wurtzite CuCl (P63mc), (11-20) surface, 7.4 Å film / DFT-LDA / surface energy γ: 0.18 J/m2
LiCuO2(100) surface (C2/m, #12), 10.0 Å slab / SevenNet-0 (machine-learned potential) / surface energy γ: 0.18 J/m2
TiSiC2(11-20) surface (P3m1, #156), 6.5 Å slab / PET-MAD-S 1.6 (machine-learned potential) / surface energy γ: 2.16 J/m2
IrWO5(110) surface (Amm2, #38), 6.8 Å slab / GGA-PBE / surface energy γ: 0.99 J/m2
HgLiTe (Pnma), (100) surface, 11.8 Å film / GGA-PBEsol (remark: doubtful: the cells may differ in a second way, such as a distortion that only some of them made, so their differences needn't come from the stated change) / surface energy γ: 0.32 J/m2
B1 PbS(110) surface, 10.6 Å slab / LAK (remark: doubtful: it includes the strain energy of another functional's geometry) / surface energy γ: 0.53 J/m2
ordered Sc0.8In0.2N(100) surface (C2/m, #12), 9.2 Å slab / GGA-PBEsol / surface energy γ: 3.32 J/m2
ZrO2(010) surface (Pnma, #62), 6.0 Å slab / rigid-ion Morse (force field) / surface energy γ: 0.96 J/m2 [observed: ZrO2 (monoclinic, P21/c): mean surface energy = 1.9 J/m² (surface enthalpy, derived from calorimetric data)]
ZrGeO4 (I41/a), (001) surface, 10.5 Å film / SevenNet-l3i5 (machine-learned potential) / surface energy γ: 0.89 J/m2
cubic CdSe(110) surface (F-43m, #216), 6.6 Å slab / GGA-PBE / surface energy γ: 0.30 J/m2
CsCl-type LiHg(110) surface (Pm-3m, #221), 6.9 Å slab / DFT-LDA / surface energy γ: 0.72 J/m2
D019 Ti3Sn(0001) surface (P63/mmc, #194), 9.4 Å slab / GGA-PBE (remark: doubtful: it includes the strain energy of another functional's geometry) / surface energy γ: 1.51 J/m2